DFT results

trigonal ordered CdS0.5Se0.5 (space group P3m1) by revTPSS (remark: doubtful: it includes the strain energy of another functional's geometry) -> formation energy -0.55 eV per atom
orthorhombic Al1 As1 Ga2 Sb2 (space group Cmc21) by PBEsol+D3(BJ) -> bulk modulus 61 GPa
cubic ordered PbTe0.75Se0.25 (space group Pm-3m) by DFT-PBEsol -> density 8.313 g/cm³, mean distance to the nearest neighbour 3.182 Å, lattice constant a 6.364 Å, mean distance from Se to its 6 nearest neighbours 3.182 Å, mean distance from Te to its 6 nearest neighbours 3.182 Å
monoclinic Ge2 N2 O1 (space group Cc) by SevenNet-0 (machine-learned potential) -> formation energy -0.56 eV per atom